DFT results

revPBE gives MgZnGe₂O₆ (Cm, no. 8) (cell parameters taken from MgZnSi₂O₆) a theoretical lowest direct bandgap of 2.093 eV. PBE0 predicts that ordered Sc₀.₇₅In₀.₂₅N (P2₁/m, no. 11) (+1.5% strain applied along the [100] axis) has a theoretical lowest direct bandgap of 2.683 eV. PBE0@PBE gives Cd₃ZnSSe₃ (Pm, no. 6) (+0.8% (001) biaxial strain) a theoretical lowest direct bandgap of 2.167 eV. HSE06@PBE predicts that GeSi7C8 (Pm) has a theoretical lowest direct bandgap of 3.096 eV.